Calculated properties

| Compound | Case | Functional | Remark | Result |
|---|---|---|---|---|
| B-precovered Ru(0001) (23.6 B per nm²) with adsorbed RuOF | periodic surface cell of 1.02 square nanometres | rev-vdW-DF2 | a pose with a barely broken bond is lower; an adsorbed state may be short-lived; the layer has a lower arrangement that the search missed; the search may have missed a lower arrangement of the layer | total net Bader charge summed over the adsorbate atoms -2.07 e; work function change upon adsorption, ΔΦ -0.18 eV; highest adsorbate normal-mode frequency (harmonic approximation) 714 cm⁻¹ |
| adsorbed NH₂ on Si(111):CH₃ with every surface Si site bearing one CH₃ | non-dissociative adsorption, θ = 0.87 nm⁻² | r²SCAN+rVV10 | at best metastable, as a reacted form is lower in r2SCAN+rVV10; a bond of the surface opens; some Bader basins are ill defined | q_ads (Bader, net) -0.81 e |
| Cl-precovered Rh(111) (6.0 Cl per nm²) with adsorbed CH₂CH₂OH | periodic surface cell of 1.01 square nanometres | rev-vdW-DF2 | - | total net Bader charge summed over the adsorbate atoms -0.03 e; work function change upon adsorption, ΔΦ -0.24 eV; highest adsorbate normal-mode frequency (harmonic approximation) 3120 cm⁻¹ |
| Mo(N(CH3)2)4 adsorbed on Mo(110) precovered with 4.6 H per nm² | periodic surface cell of 1.75 square nanometres | rev-vdW-DF2 | - | total net Bader charge summed over the adsorbate atoms -0.53 e; work function change upon adsorption, ΔΦ -1.35 eV; highest adsorbate normal-mode frequency (harmonic approximation) 3108 cm⁻¹ |
| CF₄ on clean Ge(100)-p(2×2) with buckled dimers | non-dissociative adsorption, θ = 0.78 nm⁻² | r²SCAN+rVV10 | - | q_ads (Bader, net) -0.05 e; change in vacuum level on adsorption -0.07 eV |
| C2/IrAl(110) with mixed Al/Ir termination | - | rev-vdW-DF2 | - | total net Bader charge summed over the adsorbate atoms -1.43 e; Δφ on adsorption at 1.02 nm² per adsorbate 0.07 eV; highest adsorbate normal-mode frequency (harmonic approximation) 1593 cm⁻¹ |
| pyridine adsorbed on chlorinated monoclinic HfO2(-111), with 2.3 terminal Cl and 6.9 bridging Cl per nm² | non-dissociative adsorption, θ = 0.76 nm⁻² | r²SCAN+rVV10 | - | q_ads (Bader, net) 0.03 e; change in vacuum level on adsorption -0.71 eV |
| CHCHCCCH adsorbed on the Si-precovered (16.2 nm⁻²), Co/Si-terminated (100) surface of CoSi | periodic surface cell of 1.17 square nanometres | rev-vdW-DF2 | the surface itself rearranges; the layer rearranges into a lower form than its reference; an adsorbed state may be short-lived; the layer is metastable | total net Bader charge summed over the adsorbate atoms -2.01 e; work function change upon adsorption, ΔΦ -0.07 eV; highest adsorbate normal-mode frequency (harmonic approximation) 3062 cm⁻¹ |
| AlMe3 adsorbed on bare tetragonal W2N(001), of the β-Mo2N type | non-dissociative adsorption, θ = 0.68 nm⁻² | r²SCAN+rVV10 | the surface is metastable, as it has a lower form | q_ads (Bader, net) 0.17 e; adsorption-induced work function change -0.36 eV |
| AlMe3 adsorbed on bare GaAs(110) | coverage 0.74 per nm², intact | r²SCAN+rVV10 | - | q_ads (Bader, net) 0.22 e; change in vacuum level on adsorption -0.26 eV |
| tBuOH adsorbed on TiN(111), with a full layer of NH in the places of the next N | non-dissociative adsorption, θ = 1.08 nm⁻² | r²SCAN+rVV10 | an idealized termination | q_ads (Bader, net) -0.02 e; adsorption-induced work function change 0.21 eV |
| CH₃C(O)CC(CH)O on Ir(211) | - | rev-vdW-DF2 | - | total net Bader charge summed over the adsorbate atoms -0.85 e; Δφ on adsorption at 1.09 nm² per adsorbate -0.54 eV; highest adsorbate normal-mode frequency (harmonic approximation) 3057 cm⁻¹ |
| InMe3 adsorbed on hydroxylated wurtzite ZnO(0001), with 5.6 bridging OH per nm² | non-dissociative adsorption, θ = 0.92 nm⁻² | r²SCAN+rVV10 | the slab has an unscreened polarization field; at best metastable, as a reacted form is lower in r2SCAN+rVV10; a bond of the surface opens | q_ads (Bader, net) -0.08 e; change in vacuum level on adsorption 1.37 eV |
| acetylacetone (enol) adsorbed on α-cristobalite SiO2(101) with 4.9 single silanols per nm² | non-dissociative adsorption, θ = 0.61 nm⁻² | r²SCAN+rVV10 | - | q_ads (Bader, net) 0.06 e; change in vacuum level on adsorption -0.40 eV |
| CH₃O on Si-terminated C54-TiSi₂(111) | - | rev-vdW-DF2 | - | total net Bader charge summed over the adsorbate atoms -0.83 e; Δφ on adsorption at 1.36 nm² per adsorbate -0.36 eV; highest adsorbate normal-mode frequency (harmonic approximation) 3038 cm⁻¹ |
| CH₃CNCH₃/NiAl(110) with mixed Al/Ni termination | - | rev-vdW-DF2 | - | total net Bader charge summed over the adsorbate atoms -0.89 e; Δφ on adsorption at 0.94 nm² per adsorbate -0.91 eV; highest adsorbate normal-mode frequency (harmonic approximation) 3008 cm⁻¹ |
| NiF/δ-Ni₂Si(100) (Ni-terminated, axes b < a < c) | - | rev-vdW-DF2 | - | total net Bader charge summed over the adsorbate atoms -0.52 e; Δφ on adsorption at 1.05 nm² per adsorbate 0.30 eV; highest adsorbate normal-mode frequency (harmonic approximation) 421 cm⁻¹ |
| cyclo[CCHCHCHCH] adsorbed on Si-terminated CoSi2(111) precovered with 2.0 Co(Cp) per nm² | periodic surface cell of 1.49 square nanometres | rev-vdW-DF2 | - | total net Bader charge summed over the adsorbate atoms -1.14 e; work function change upon adsorption, ΔΦ 0.12 eV; highest adsorbate normal-mode frequency (harmonic approximation) 3119 cm⁻¹ |
| surface-bound CH₂CN on silicon-terminated NiSi₂(111) | - | rev-vdW-DF2 | - | total net Bader charge summed over the adsorbate atoms -0.77 e; Δφ on adsorption at 1.15 nm² per adsorbate -0.45 eV; highest adsorbate normal-mode frequency (harmonic approximation) 3033 cm⁻¹ |
| Zr(NMe2)4 adsorbed on bare RuAl(110) | coverage 1.00 per nm², intact | r²SCAN+rVV10 | - | q_ads (Bader, net) -0.02 e; adsorption-induced work function change -1.34 eV |
| SiH3CH3 adsorbed on Si-terminated IrSi(011) (axes b < a < c) precovered with 3.2 (Cp) per nm² | periodic surface cell of 1.57 square nanometres | rev-vdW-DF2 | - | total net Bader charge summed over the adsorbate atoms 0.00 e; work function change upon adsorption, ΔΦ -0.06 eV; highest adsorbate normal-mode frequency (harmonic approximation) 3023 cm⁻¹ |
| C5Me5H adsorbed on hydroxylated α-Al2O3(0001), with 15.3 bridging OH per nm² | coverage 0.73 per nm², intact | r²SCAN+rVV10 | - | q_ads (Bader, net) 0.01 e; change in vacuum level on adsorption 0.05 eV |
| HCl adsorbed on (111)-oriented, Ni/Si-terminated NiSi after prior adsorption of 6.9 Cl atoms per nm² | periodic surface cell of 1.16 square nanometres | rev-vdW-DF2 | - | total net Bader charge summed over the adsorbate atoms -0.02 e; work function change upon adsorption, ΔΦ 0.09 eV; highest adsorbate normal-mode frequency (harmonic approximation) 2664 cm⁻¹ |
| HCO adsorbed on Si-terminated tetragonal MoSi2(112) | - | rev-vdW-DF2 | - | total net Bader charge summed over the adsorbate atoms -1.66 e; Δφ on adsorption at 1.24 nm² per adsorbate 0.08 eV; highest adsorbate normal-mode frequency (harmonic approximation) 2965 cm⁻¹ |